First-principles data

Compound & System & Theory & Remark & Energy cost of removal at the easiest site found, with any ligands abstracted from the surface [eV] \\
\hline
F adsorbed on clean InP(110), coverage 16.3 nm⁻² & removal of one surface atom as InF(g), 1.47 nm² cell & HSE06//r²SCAN+rVV10 & not checked against measurements; a rebuilt layer, which a real surface needn't reach; an upper bound & 3.66 \\